Calculated properties

* acac adsorbed on Al-terminated NiAl(100), acac: acetylacetonate: r²SCAN+rVV10//rev-vdW-DF2 (remark: the same calculation in rev-vdW-DF2 missed its lab check) formation energy E<sub>f</sub> with respect to gaseous CH<sub>4</sub>, H<sub>2</sub>O and H<sub>2</sub> 2.25 eV
* amorphous ternary oxide containing indium and gallium in a mole ratio of 1 to 5, Ga atom (bonded to 4 O; 3.35 Å from the defect) at an O vacancy holding one H (charge -1; as H on metal; the missing O was bonded to 1 In and 2 Ga; nearest metals Ga at 1.4 Å, Ga at 1.6 Å, In at 2.4 Å, Ga at 2.8 Å and Ga at 3.4 Å): LAK on r²SCAN geometries (remark: such values missed their lab check; a learned potential made the glass; metals trap two of the electrons, and in HSE06 such forms are almost never as stable as charge +1) quadrupole interaction constant C_Q of the ⁷¹Ga nucleus -14.1 MHz
* diamond cubic Si (space group Fd-3m, cubic), substitutional nickel impurity, q = -1, S = 1/2, no scattering by free electrons or holes: r²SCAN + T-matrix and Boltzmann transport (remark: this method missed its lab check on dopants that give free carriers; leaves out scattering by the defect's spin or reorientation; rough, as it's largely extrapolated to long waves; rough, as its electronic state depends on the k-points; sensitive to a small gap between the defect's levels) κ<sub>L</sub> at 300 K with 1 × 10²¹ defects/cm³ 11.9 W/(m K)
* one incorporated water molecule, molecular or as an OH pair, in amorphous In-Ga-O with atomic ratio In:Ga = 2:1, averaged over sites adjacent to cavities, Fermi level at the CBM, with respect to gaseous H₂O: r²SCAN (remark: a learned potential made the glass; not checked against measurements, and a related check on crystals missed; without dispersion) formation energy, charge 0, as two hydroxyls -1.17 eV, formation enthalpy, charge 0, molecule intact -0.58 eV
* aqueous cleavage of the Si-P bond of Si(OH)3-PH2 (a cluster model of phosphorus-doped silicon) by HF, associative pathway, 3 additional explicit waters, etchant concentration 1 mol/L: DLPNO-CCSD(T)/CBS//B3LYP-D4 plus ωB97M-V/SMD solvation (remark: this method missed its lab check) effective activation Gibbs energy at 25 °C (maximum rise above the lowest preceding minimum, reactants included) 71.1 kJ/mol, log10 of the Eyring rate constant per bond (s⁻¹) at 25 °C and 1 M etchant 0.3
* Rh(acac)(CO)<sub>2</sub>(a) → Rh(CH<sub>3</sub>C(O)CHC(CH<sub>2</sub>)O)(CO)<sub>2</sub>(a) + H(a) over Rh(211) with 7.3 nm⁻² of preadsorbed CO, 1.78 nm² cell, acac: acetylacetonate: optB88-vdW//rev-vdW-DF2 (remark: the same calculation in rev-vdW-DF2 missed its lab check on clean surfaces' barriers; the barrier may be too high, as the path starts above the reactants' lowest state) activation energy (E<sub>a</sub>) relative to the adsorbed reactant state 0.77 eV, transition-state energy referenced to the vapour-phase reactant -1.63 eV
* amorphous Ga2O3, hydroxyl's H at interstitial H (charge +1): HSE06 on r²SCAN geometries (remark: such values missed their lab check, which had only other elements; a learned potential made the glass; some sites include a lasting rearrangement of the glass) site-averaged ²H NMR quadrupolar coupling magnitude C_Q (31 sites) 0.241 MHz, ²H C_Q magnitude (min. of 31 sites) 0.142 MHz, largest absolute ²H quadrupole coupling constant C_Q among 31 sites 0.295 MHz, site-to-site variation in the absolute ²H quadrupole coupling constant C_Q (1σ, 31 sites) 0.045 MHz, average of abs(C_Q) for hydrogen-2 over the 26 sites where the O it is bound to is bonded to 2 Ga 0.243 MHz, average of abs(C_Q) for hydrogen-2 over the 5 sites where the O it is bound to is bonded to 3 Ga 0.231 MHz
* amorphous InGaZnO_x (In/Ga/Zn molar ratio 2/1/2), In atom (bonded to 5 O at 2.07 to 2.23 Å) (the lower in coupling of 2 such), quenched structure 5, no defects: r²SCAN (remark: such values missed their lab check, which had only other elements; a learned potential made the glass) indium-115 quadrupolar coupling C_Q -206 MHz, quadrupolar asymmetry 0.20
* perovskite phase of BaTiO<sub>3</sub>, coherent epitaxial (001) film on LaNiO<sub>3</sub> substrate, space group P4mm, axes a<sub>pc</sub> ≤ b<sub>pc</sub>: GGA-PBEsol (remark: not checked against measurements) average a-axis polar displacement of titanium atoms 0.000 angstrom, average polar displacement of Ti along b 0.000 angstrom, mean Ti polar displacement along the c axis 0.352 angstrom
* amorphous ternary oxide containing gallium and zinc in a mole ratio of 5 to 1, O atom (bonded to 3 Ga; to 3 Ga and 1 Zn without the defect; 3.82 Å from the defect) at interstitial H (charge +1; as a hydroxyl; nearest metals Ga at 2.3 Å, Zn at 2.4 Å, Zn at 2.8 Å, Ga at 3.0 Å and Ga at 3.3 Å): LAK on r²SCAN geometries (remark: such values missed their lab check; a learned potential made the glass) nuclear quadrupole coupling constant C_Q of ¹⁷O 4.25 MHz
* amorphous In-Ga-Zn oxide (In:Ga:Zn = 2:1:3), O atom (bonded to 2 In, 1 Ga and 1 Zn; to 2 In, 1 Ga and 2 Zn without the defect; 2.77 Å from the defect) at an O vacancy holding one H (charge -1; as H on metal; the missing O was bonded to 1 In and 2 Zn; nearest metals Zn at 1.2 Å, In at 1.8 Å, Zn at 2.0 Å, Zn at 3.2 Å and Zn at 3.3 Å): LAK on r²SCAN geometries (remark: such values missed their lab check; a learned potential made the glass; it may ionize in a larger cell; metals trap two of the electrons, and in HSE06 such forms are almost never as stable as charge +1) nuclear quadrupole coupling constant C_Q of ¹⁷O -1.24 MHz
* HF<sub>2</sub>⁻ attack, with NH<sub>4</sub>⁺ present, on the B-O bond of the BSG cluster BF<sub>2</sub>-OSi(OH)<sub>3</sub> in water, 3 extra explicit H2O, [preassociated etchant] = 1 M, associative mechanism: LC-ωPBE-D3(BJ)/SMD//B3LYP-D4 (remark: this method missed its lab check; no saddle was found, so a constrained structure stands in for it) activation free energy ΔG‡ from the isolated reactants to TS1 at 25 °C (H transfer with formation of the B-F bond) 12.1 kJ/mol, Gibbs free energy of TS3 (B-O bond cleavage) relative to the separated reactants at 25 °C 51.6 kJ/mol
* F adatom on Pt(111): detailed balance with unit sticking on r²SCAN+rVV10//rev-vdW-DF2 (remark: the same calculation in rev-vdW-DF2 missed its lab check on binding energies) log10(k<sub>d</sub>/s⁻¹) for desorption at 200 °C -17.4, log10(k<sub>d</sub>/s⁻¹) for desorption at 300 °C -11.9, log10(k<sub>d</sub>/s⁻¹) for desorption at 400 °C -8.1
* GaSb (F-43m) with Te on 1.56% of the Sb sites (2.7×10²⁰ cm⁻³), periodic array of neutral dopants, at the undoped r2SCAN+rVV10 lattice, no spin-orbit coupling: r²SCAN (remark: not checked against measurements) rms electron–impurity matrix element times supercell volume at momentum transfer 0.89 Å⁻¹, 0.18 eV from the band edge 91 eV Å³
* amorphous ternary oxide containing indium and zinc in a mole ratio of 1 to 5, Zn atom (bonded to 4 O; 2.72 Å from the defect) at interstitial H (charge -1; as a hydroxyl; nearest metals Zn at 2.4 Å, Zn at 2.4 Å, Zn at 2.4 Å, Zn at 2.6 Å and Zn at 2.7 Å): HSE06 on r²SCAN geometries (remark: such values missed their lab check; a learned potential made the glass; metals trap two of the electrons, and in HSE06 such forms are almost never as stable as charge +1; includes a lasting rearrangement of the glass) nuclear quadrupole coupling constant C_Q of ⁶⁷Zn 39.0 MHz
* C (space group Fd-3m, cubic), substitutional sulfur impurity, q = -1, S = 1/2, approximately C_2v symmetry: PBEsol on HSE06 geometries (remark: probably depends on the cell's size) total spin population on the C atoms 0.79 electrons, total spin population on the S atoms 0.21 electrons
* m-HfO<sub>2</sub>, cobalt replacing hafnium, charge -2, 3 unpaired electrons, no free-carrier scattering, 1×10²⁰ defects/cm³, axes a < b < c: PBEsol (partly with r²SCAN force constants) + T-matrix and Boltzmann transport (remark: the same calculation in r2SCAN missed its lab check on dopants that give free carriers; the defect's scattering is probably a little low; leaves out scattering by the defect's spin or reorientation; the host's anharmonic force constants fit less well than usual) κ<sub>L</sub> along a at 300 K 11.0 W/(m K), phonon thermal conductivity in the b direction at 300 K 12.6 W/(m K), phonon thermal conductivity normal to the (001) plane at 300 K 9.62 W/(m K)
* amorphous In-Ga-Zn oxide (In:Ga:Zn = 1:3:2), Ga atom (bonded to 4 O at 1.83 to 1.89 Å), defect-free, quenched sample 6: HSE06 on r²SCAN geometries (remark: such values missed their lab check; a learned potential made the glass; the sign means little, as η is near 1) quadrupole interaction constant C_Q of the ⁷¹Ga nucleus -14.3 MHz
* InAs (F-43m) with Hg on 1.56% of the In sites (2.8×10²⁰ cm⁻³), periodic array of neutral dopants, at the undoped r2SCAN+rVV10 lattice, no spin-orbit coupling: TASK on r²SCAN geometries (remark: the same calculation in HSE06 missed its lab check) optical band gap widening 0.182 eV, free-hole optical mass m<sub>opt</sub> 0.475 m_e, unscreened Drude plasma energy 0.898 eV
* reaction H2* → 2 H* on Ru/Si-terminated CsCl-type RuSi(110) precovered with 6.2 P per nm², 0.97 nm² surface supercell: r²SCAN+rVV10//rev-vdW-DF2 (remark: not checked against measurements) reaction energy with each species adsorbed separately -0.12 eV
* TS3, acid (H<sub>3</sub>O⁺) hydrolysis of the Si-O bond of Si(OSiH<sub>3</sub>)F<sub>2</sub>-OSiH<sub>3</sub> (SiO<sub>2</sub> cluster), aq., 4 further explicit waters, etchant at 1 mol/L, associative path; at this point: Si-O breaks: B3LYP-D4/C-PCM Si–O(leaving group) distance 2.262 angstrom, magnitude of the imaginary vibrational frequency 158 cm^-1
* AlN(0001), with three F for every four top Al atoms, N atom (bonded to 2 C, and to Al of the surface) of intact adsorbed pyridine, coverage 1.00 per nm²: r²SCAN ΔSCF on r²SCAN+rVV10 geometries (remark: its lab check passed, but had no case like this; the slab has an unscreened polarization field; a bond of the surface opens) final-state (screening) contribution to the N 1s binding energy shift from the substrate line 0.64 eV
* gas-phase reaction Rh(Me-amd)(CO)<sub>2</sub> + NH<sub>2</sub> → Rh(CH<sub>3</sub>NC(CH<sub>2</sub>)NCH<sub>3</sub>)(CO)<sub>2</sub> + NH<sub>3</sub>, Me-amd: N,N'-dimethylacetamidinate: transition-state theory with Eckart tunneling on PBE0-D3(BJ)//ωB97X-D3(BJ) (remark: not checked against measurements) log10 k<sub>HPL</sub> at 100 °C (k in cm³/molecule/s) -15.1, log10 k<sub>HPL</sub> at 200 °C (k in cm³/molecule/s) -14.8, log10 k<sub>HPL</sub> at 300 °C (k in cm³/molecule/s) -14.5, log10 k<sub>HPL</sub> at 400 °C (k in cm³/molecule/s) -14.3
* ZrO<sub>2</sub> (space group Pca2<sub>1</sub>, orthorhombic), polar orthorhombic, axes b < c < a, shear on the (001) plane along [010], other stress components relaxed: r²SCAN stiffness of the softest long-wavelength acoustic mode at a shear strain of 9.6% 7.9 GPa
* 4H-SiC(0001) surface with each topmost Si atom terminated by one H atom, etch step (*C)SiF3 + HF(g) → *CH + SiF4(g) (HF breaking the last Si-C back bond; once the site has reacted with 2 HF), 0.98 nm² supercell: r²SCAN+rVV10 (remark: not checked against measurements; may include the relief of strain in an etched pit; on the hexagonally stacked one of this polytype's two terraces; other bonds change too) reaction energy from separated reactants to separated products -3.09 eV, ΔE<sub>rxn</sub> from isolated reactants to adsorbed products (before desorption) -3.44 eV, desorption energy of the gas-phase product 0.34 eV
* the aqueous cleavage of the Ge-Si bond of Ge(SiH3)3-SiH3 (a cluster model of SiGe) by NH2O⁻, 3 further explicit waters, etchant at 1 mol/L, direct path with no adduct: PBE0-D3(BJ)/SMD//B3LYP-D4 (remark: this method missed its lab check; the change with temperature is unreliable; rough, as its top isn't a saddle; ωB97M-V's barriers for Ge and SiGe are far above those from measured etch rates) log10 of the Eyring rate constant per bond (s⁻¹) at 80 °C and 1 M etchant -10.9
* wurtzite InN (space group P6<sub>3</sub>mc, hexagonal), boron replacing indium, charge state +1, 1 unpaired electron, off-centre B, no phonon scattering by free carriers, 1×10^20 cm^-3 defects, averaged over crystal directions: HSE06 (partly with r²SCAN force constants) + T-matrix and Boltzmann transport (remark: the same calculation in r2SCAN missed its lab check on dopants that give free carriers; the defect's scattering is probably a little low; leaves out scattering by the defect's spin or reorientation; from a small supercell, whose images affect the defect strongly) lattice thermal conductivity κ<sub>L</sub> at 300 K including only the force-constant perturbation of the defect 52.7 W/(m K)
* gas-phase bond fission of WF<sub>5</sub>(NH<sub>2</sub>) yielding WF<sub>4</sub>(NH<sub>2</sub>) + F: CCSD(T)//ωB97X-D3(BJ) (remark: not checked against measurements) dissociation energy at 0 K 4.37 eV
* P6₃mc phase of ZnO with 1.39% of its zinc atoms replaced by phosphorus (5.9×10²⁰ cm⁻³), non-SOC calculation, ordered array of charge-neutral dopants, undoped r2SCAN cell parameters, dopant point group 3m: TASK on r²SCAN geometries (remark: the same calculation in HSE06 missed its lab check) calculated energy gap change due to doping, between the band edges of host character -0.177 eV
* theta-Al<sub>2</sub>O<sub>3</sub> (010) slab model (space group C2/m, 10 cation layers, no substrate), top and bottom surfaces each with 3 H<sub>2</sub>O added per 64 Å², Miller indices of the 11.8 × 2.9 × 5.6 Å cell: r²SCAN+rVV10 (remark: this method missed its lab check) surface energy γ (mean of both faces, relative to the crystal and free H2O at 0 K) 0.62 J/m², reaction energy per H<sub>2</sub>O taken up by the bare film (negative if exothermic) -2.025 eV
* amorphous InGaZnO_x (In/Ga/Zn molar ratio 10/1/1), O atom (bonded to 2 In and 1 Ga; 3.10 Å from the defect) at interstitial H (charge -1; as H on metal; nearest metals In at 1.8 Å, Ga at 2.3 Å, In at 2.9 Å, In at 2.9 Å and In at 3.7 Å): r²SCAN (remark: not checked against measurements; a learned potential made the glass; usually not the lowest form at this charge; without the cell's charged background, about 0.2 eV higher per unit of positive charge; with the core hole its sign may differ) O 1s binding energy shift without final-state effects, relative to the O average in the defect-free film -0.27 eV, O 1s binding energy shift without final-state effects, relative to the same atom in the absence of the defect -0.10 eV
* bulk InAs (F-43m) in which 3.12% of the indium sites are occupied by calcium (impurity density 5.6×10²⁰ cm⁻³), neutral dopants in a periodic supercell, lattice constants fixed at the undoped r2SCAN+rVV10 values, without SOC: HSE06 on r²SCAN geometries (remark: not checked against measurements) Fermi level penetration into the valence band (rigid bands of the pure host, same hole density) 0.190 eV, electronic density of states at E<sub>F</sub> from the undoped band structure, held rigid with the same number of valence band holes 4.5e+21 per eV per cm³